HSE06 predicts that Ag1 Eu1 F1 Se1 (100) [P4/nmm] (film thickness 10.2 Å) (remark: doubtful: it includes the strain energy of another functional's geometry) has a surface energy of 0.70 J/m².
OFR2 predicts that Ba2Pd4ZnAs3 [P-4m2] has a density of states within about 0.4 eV of the Fermi level of 0.497 states/eV per atom.
PBEsol predicts that a neutral missing europium atom in Bi2 Cl1 Eu1 O4 [P4/mmm] (32-atom supercell) has a density of states within about 0.4 eV of the Fermi level of 0.583 states/eV per atom, a spin polarisation near the Fermi level of 78.83 %, a net spin moment of the cell of 15 μB and a largest spin moment on one atom of 5.878 μB.
mBEEF gives the (100) surface of ScAlGe [Cmcm] (7.9 Å film) a density of states within about 0.2 eV of the Fermi level of 0.424 states/eV per atom.